Calculated properties

Calculations on the reaction 5 Al(C2H5)3(g) + TiI4(g) → TiAl(s) + 4 Al(C2H5)2I(g) + 7/2 C2H4(g) + 7/2 C2H6(g) with optB88-vdW//rev-vdW-DF2 (remark: this method missed its lab check, putting depositions too far uphill) yield a ΔE_elec of reaction of -0.01 eV, a Gibbs reaction energy at 200 °C, all gases at 1 bar each of -3.22 eV, a Gibbs reaction energy at 300 °C, all gases at 1 bar each of -3.86 eV and a Gibbs reaction energy at 400 °C, all gases at 1 bar each of -4.48 eV.
With RPBE//rev-vdW-DF2, we obtain for the reaction Ta((CH3)3CN)(N(CH3)2)3(g) → Ta(s) + CH3C(CH2)CH3(g) + 3 CH3NCH2(g) + 2 H2(g) + 1/2 N2(g) (remark: this method missed its lab check, putting depositions too far uphill) a ΔE_elec of reaction of 4.52 eV, a Gibbs reaction energy at 200 °C, all gases at 1 bar each of -0.14 eV, a Gibbs reaction energy at 300 °C, all gases at 1 bar each of -0.96 eV and a Gibbs reaction energy at 400 °C, all gases at 1 bar each of -1.78 eV.
Calculations on the reaction NbBr5(g) + 13/2 SiH3Cl(g) → NbSi2(s) + 5/4 SiBr4(g) + 13/4 SiH2Cl2(g) + 13/2 H2(g), per NbBr5 consumed with optB88-vdW//rev-vdW-DF2 (remark: this method missed its lab check, putting depositions too far uphill) yield a ΔE_elec of reaction of -1.71 eV, a Gibbs reaction energy at 200 °C, all gases at 1 bar each of -3.36 eV, a Gibbs reaction energy at 300 °C, all gases at 1 bar each of -3.66 eV and a Gibbs reaction energy at 400 °C, all gases at 1 bar each of -3.98 eV.
Calculations on the reaction Mo(N(CH3)2)4(g) + 3 (CH3)3CNH2(g) → Mo(s) + 3 CH3C(CH2)CH3(g) + HN(CH3)2(g) + 6 HCN(g) + 10 H2(g) with RPBE//rev-vdW-DF2 (remark: this method missed its lab check, putting depositions too far uphill) yield a ΔE_elec of reaction of 11.51 eV, a Gibbs reaction energy at 200 °C, all gases at 1 bar each of -1.94 eV, a Gibbs reaction energy at 300 °C, all gases at 1 bar each of -4.19 eV and a Gibbs reaction energy at 400 °C, all gases at 1 bar each of -6.46 eV.
Calculations on the reaction Ir(C2H4)2(acac)(g) + 47/4 O2(g) → Ir(s) + 9 CO2(g) + 15/2 H2O(g) (acac: acetylacetonate) with optB88-vdW//rev-vdW-DF2 (remark: this method missed its lab check, putting depositions too far uphill) yield a ΔE_elec of reaction of -49.44 eV, a Gibbs reaction energy at 200 °C, all gases at 1 bar each of -51.46 eV, a Gibbs reaction energy at 300 °C, all gases at 1 bar each of -51.92 eV and a Gibbs reaction energy at 400 °C, all gases at 1 bar each of -52.39 eV.
Calculations on the reaction TiCpCl3(g) + 7/2 SiH3N(CH3)2(g) → TiSi2(s) + 7/2 CH3NCH2(g) + 3/2 SiCl2(g) + 5/2 C2H4(g) + 9/2 H2(g) with RPBE//rev-vdW-DF2 (remark: this method missed its lab check, putting depositions too far uphill) yield a ΔE_elec of reaction of 6.44 eV, a Gibbs reaction energy at 200 °C, all gases at 1 bar each of 0.97 eV, a Gibbs reaction energy at 300 °C, all gases at 1 bar each of -0.05 eV and a Gibbs reaction energy at 400 °C, all gases at 1 bar each of -1.07 eV.
Calculations on the reaction Ru(acac)3(g) + 9 NH3(g) → Ru(s) + 9 HCN(g) + 6 CO(g) + 39/2 H2(g) (acac: acetylacetonate) with optB88-vdW//rev-vdW-DF2 (remark: this method missed its lab check, putting depositions too far uphill) yield a ΔE_elec of reaction of 27.25 eV, a Gibbs reaction energy at 200 °C, all gases at 1 bar each of 6.27 eV, a Gibbs reaction energy at 300 °C, all gases at 1 bar each of 2.91 eV and a Gibbs reaction energy at 400 °C, all gases at 1 bar each of -0.49 eV.
Calculations on the reaction Rh(CH2CHCHCH2)Cp(g) + 19 O3(g) → Rh(s) + 9 CO2(g) + 9/2 H2(g) + 19 O2(g) + H2O(g) with optB88-vdW//rev-vdW-DF2 (remark: this method missed its lab check, putting depositions too far uphill) yield a ΔE_elec of reaction of -65.28 eV, a Gibbs reaction energy at 200 °C, all gases at 1 bar each of -74.49 eV, a Gibbs reaction energy at 300 °C, all gases at 1 bar each of -76.32 eV and a Gibbs reaction energy at 400 °C, all gases at 1 bar each of -78.13 eV.
Calculations on the reaction Co(CO)3(NO)(g) + 5/2 H2(g) → Co(s) + 3 CO(g) + NH3(g) + H2O(g) with r²SCAN+rVV10//rev-vdW-DF2 (remark: this method missed its lab check, putting depositions too far uphill) yield a ΔE_elec of reaction of -0.84 eV, a Gibbs reaction energy at 200 °C, all gases at 1 bar each of -1.72 eV, a Gibbs reaction energy at 300 °C, all gases at 1 bar each of -1.96 eV and a Gibbs reaction energy at 400 °C, all gases at 1 bar each of -2.20 eV.
With optB88-vdW//rev-vdW-DF2, we obtain for the reaction Co(CO)4(g) + SiH3CH3(g) → CoSi(s) + 4 CO(g) + 3/2 H2(g) + CH3(g) (remark: this method missed its lab check, putting depositions too far uphill) a ΔE_elec of reaction of 3.33 eV, a Gibbs reaction energy at 200 °C, all gases at 1 bar each of 0.27 eV, a Gibbs reaction energy at 300 °C, all gases at 1 bar each of -0.29 eV and a Gibbs reaction energy at 400 °C, all gases at 1 bar each of -0.85 eV.
With optB88-vdW//rev-vdW-DF2, we obtain for the reaction 3 RhCp(CO)2(g) + 2 Si2H6(g) → Rh3Si4(s) + 3 CpH(g) + 6 CO(g) + 9/2 H2(g) (remark: this method missed its lab check, putting depositions too far uphill) a ΔE_elec of reaction of -1.49 eV, a Gibbs reaction energy at 200 °C, all gases at 1 bar each of -6.73 eV, a Gibbs reaction energy at 300 °C, all gases at 1 bar each of -7.75 eV and a Gibbs reaction energy at 400 °C, all gases at 1 bar each of -8.76 eV.
Calculations on the reaction 3 AlH3(N(CH3)3)(g) + Ni(CH2CHCH2)2(g) → NiAl3(s) + 3 N(CH3)3(g) + 2 CH3CHCH2(g) + 7/2 H2(g) with r²SCAN+rVV10//rev-vdW-DF2 (remark: this method missed its lab check, putting depositions too far uphill) yield a ΔE_elec of reaction of -3.26 eV, a Gibbs reaction energy at 200 °C, all gases at 1 bar each of -6.00 eV, a Gibbs reaction energy at 300 °C, all gases at 1 bar each of -6.57 eV and a Gibbs reaction energy at 400 °C, all gases at 1 bar each of -7.14 eV.